Computed values

compound	system	method	remark	E$_{act}$ with respect to the molecule's most favorable state next to the bond [eV]
amorphous InGaZnO4	reaction In-O + H2O → In-OH + H-O of one molecule with one In-O bond, at the bond with the lowest transition state found	PBE0-D3(BJ) on r²SCAN+rVV10 geometries	barely checked against measurements; a learned potential made the glass; probably about 0.2 eV too low, to judge by coupled cluster on molecules; the search is unsure in glasses with a metal; the molecule may have easier ways to react; the attacked bond doesn't fully break; includes the molecule's move from another atom, where it may react more easily	0.13